Crystal & Symmetry & Case & Theory & Result \\
\hline
Ni₃Ag₃Sn₂ & Pm & - & DFT (PBEsol) & lattice constant a 5.224 Å; lattice constant b 4.333 Å; lattice constant c 5.447 Å; density 9.942 g/cm³; mean distance to the nearest neighbour 2.588 Å; β of the conventional cell 93.11 ° \\
AuFeV2O7 & C2 & +1% biaxial strain in the (001) plane & DFT (PBE) & lattice constant a 7.342 Å; lattice constant b 8.335 Å; lattice constant c 5.064 Å; density 5.222 g/cm³; mean distance to the nearest neighbour 1.785 Å; shortest distance from V to its first shell of neighbours 1.683 Å \\
W3Mo2N5 & Amm2 & +1.6% biaxial strain in the (100) plane & DFT (PBEsol) & lattice constant a 2.826 Å; lattice constant b 2.888 Å; lattice constant c 25.05 Å; density 13.21 g/cm³; mean distance to the nearest neighbour 2.174 Å; shortest distance from N to its first shell of neighbours 2.157 Å \\
HfTi₃O₈ & Cmmm & uniaxial [010] strain of +0.75% & DFT (PBEsol) & lattice constant a 6.556 Å; lattice constant b 6.644 Å; lattice constant c 6.011 Å; density 5.709 g/cm³; mean distance to the nearest neighbour 1.959 Å; shortest distance from Ti to its first shell of neighbours 1.934 Å \\